Ag1 Be1 Na1 Se4 Si1 [I-4], -2.4% uniaxial strain along [110]; RS-DDH; computed smallest direct gap 2.897 eV
Ge2 La1 Sc1 [Amm2]; GGA-PBEsol; resistivity at 300 K 61.7 μΩ cm